Computed values

| compound | space group | system | method | remark | result |
|---|---|---|---|---|---|
| TiBa2OF6 | Cc | - | HSE06 | - | net magnetization 0.00 μB per atom |
| HfBa2O4 | I4/mmm | temperature: 300, mass of: Ba, mass: 40.0 | Boltzmann equation in r²SCAN, with Ba's mass set to 40 | - | average lattice thermal conductivity at 300 K (BTE, r2SCAN) with the atomic mass of one element changed 5.92 W/m·K; r2SCAN Boltzmann-transport lattice thermal conductivity κl along the best-conducting direction at 300 K after mass substitution on one element 6.63 W/m·K; r2SCAN BTE phonon thermal conductivity κph in the direction of poorest heat conduction at 300 K, with one element assigned a different mass 4.49 W/m·K; κ_lat anisotropy ratio (max/min) at 300 K from the r2SCAN phonon BTE with mass substitution on a single element 1.47; direction-averaged κL at 300 K without isotope scattering (r2SCAN phonon BTE, modified atomic mass for one element) 5.93 W/m·K; mean phonon Γ/ω at 300 K (r2SCAN BTE, atomic mass of one species altered) 2.83 % |
| ThBa2O4 | Pbam | - | r²SCAN | - | modulus of rigidity 39 GPa; Young modulus 102 GPa |
| ZrGe2O6 | P-31m | - | HSE06 | - | calculated lowest direct bandgap 5.50 eV; calculated band-gap energy (incl. SOC) 5.32 eV |
| CaLi2GeO4 | I-42m | - | DD-r²SCANH with spin-orbit coupling | - | calculated Eg 7.95 eV |
| Al2CdAu5 | Immm | (101) surface | r²SCAN | - | work function 4.52 eV |
| IrNiO4 | Cmmm | - | r²SCAN+U | - | formation energy from the elements -1.00 eV per atom |
| CuPN2 | I-42d | - | PBEsol, with HSE06's band energies | - | τm (holes) 23 fs; μh along c (tetragonal, trigonal or hexagonal) 13 cm²/Vs; full-matrix-element hole mobility along the axis where it is largest 17 cm²/Vs; magnitude of the thermoelectric power α for hole doping of 10¹⁸ cm⁻³ within that model 670 μV K⁻¹; hole density-of-states effective mass (HSE06 bands) 5.90 m₀; electron mobility perpendicular to the c axis in a tetragonal, trigonal or hexagonal crystal 740 cm²/Vs |
| Al6PtTh | P4/mmm | element: Al | PBEsol, harmonic | - | PBEsol rms displacement of Al along one axis at 298 K 0.088 Å |
| CaGeN | P4/nmm | - | Boltzmann equation in r²SCAN | without scattering by electrons; metallic, and in good metals electrons carry most of the heat; the lattice part leaves out scattering by electrons, so may be too high | electronic thermal conductivity at 300 K from the Wiedemann–Franz law (r2SCAN) 34.00 W/m·K; ratio of the largest to the smallest principal lattice thermal conductivity at 300 K calculated with r2SCAN 1.15; lowest directional κL at 300 K (r2SCAN) 5.96 W/m·K; average lattice thermal conductivity at 300 K from the Boltzmann transport equation with r2SCAN 6.26 W/m·K |
| BaTeS3 | Pnma | - | G0W0@r²SCAN, with spin-orbit coupling where it matters, at 300 K | - | DOS mass of holes mdh from G0W0 quasiparticle bands 2.72 m₀ |
| K4GeSe4 | Pnma | - | a learned potential, harmonic, on a structure that the potential relaxed and DFT didn't | - | lowest zone-center optical phonon frequency (MLIP, imaginary shown as negative) 31 cm-1; maximum phonon frequency at Γ from a machine-learned interatomic potential (no NAC) 305 cm-1; MLIP-predicted frequency of the softest cell-doubling mode (negative for an unstable mode) 20 cm-1; most negative phonon frequency (MLIP, 0 if no imaginary modes) 0 cm-1; phonon ω_max (MLIP) 307 cm-1; average phonon frequency from a machine-learning interatomic potential 125 cm-1 |
| PtZrGe | Pnma | - | r²SCAN | - | modulus of rigidity 89 GPa; Young modulus 229 GPa |
| PbY2Te | R-3m | - | HSE06 | - | calculated Eg 0.00 eV |
| MoIn6O12 | R-3 | - | perturbation theory (r²SCAN) | - | ε∞ used in AMSET 5.2 |
| Al4NiSr | Cmcm | - | r²SCAN | - | formation energy from the elements -0.36 eV per atom |
| AlCdCuS3 | C2221 | - | r²SCAN | - | volume per atom 20.5 Å³ per atom |
| VCdO3Cl | Pnma | - | r²SCAN+rVV10 | - | modulus of rigidity 24 GPa; Young modulus 63 GPa |
| NiCoZr2 | Amm2 | - | r²SCAN | - | crystal density 7.60 g/cm^3; energy above the lowest-energy combination of other phases 49 meV atom⁻¹; crystal binding energy relative to isolated atoms 5.51 eV per atom; DOS at the Fermi level 0.79 per eV per atom |
| HfCs4O4 | P21/c | - | r²SCAN | - | B0 27 GPa |
| ordered Mg0.2Cd0.8O | P3m1 | (10-10) surface | r²SCAN | - | surface energy γ 0.90 J/m² |
| NbI3Cl | C2/m | (11-1) surface | r²SCAN+rVV10 | - | ionization energy 6.50 eV |
| In3CuSb2Te2 | P-4m2 | - | Boltzmann equation in r²SCAN | - | r2SCAN BTE coherent share of κ_lat at 300 K 1.17 %; r2SCAN average phonon linewidth-to-frequency ratio at 300 K 1.3 % |
| MgSO3 | R-3 | temperature: 300, mass of: S, mass: 79.0 | Boltzmann equation in r²SCAN, with S's mass set to 79 | - | wave-like tunneling fraction of the lattice thermal conductivity at 300 K from the Boltzmann transport equation in r2SCAN with the mass of one element altered 12.52 %; r2SCAN BTE 4ph share of heat-carrying phonon scattering at T = 300 K with mass substitution on one element 4.3 %; κ-weighted median phonon MFP at 300 K with mass substitution on one element (Boltzmann transport, r2SCAN meta-GGA) 33.7 nm; κL along a at 300 K (BTE, r2SCAN, one element's mass modified) 3.78 W/m·K; κl,b (300 K, BTE, r2SCAN, mass substitution on one element) 3.78 W/m·K; κL along c at 300 K (r2SCAN BTE, mass of one atomic species changed) 4.75 W/m·K |
| cubic BaF2 | Fm-3m | - | r²SCAN | - | r2SCAN-BTE phonon thermal conductivity at 300 K, maximised over all directions 7.96 W/m·K |
| V3Te4 | C2/m | (20-1) surface | r²SCAN | - | work function 4.91 eV |
| Al2SiTe | I-42d | (110) surface | r²SCAN+rVV10 | - | surface energy γ 0.84 J/m² |
| V3K2O8 fresnoite | - | - | r²SCAN+DMFT at 600 K with no U on the anions, paramagnetic, at long wavelengths | - | n(ω→0) from DMFT 2.04 |
| Hf2Sc3N4 | C2/m | (201) surface | r²SCAN | - | surface energy γ 2.00 J/m² |
| Zn2CaO3 | Immm | - | r²SCAN | - | volume per atom 11.5 Å³ per atom |
| BiRhSr | P21/c | - | r²SCAN+rVV10 | - | B0 55 GPa |
| Nb4SiC2 | Cmcm | - | r²SCAN | - | formation energy from the elements -0.67 eV per atom |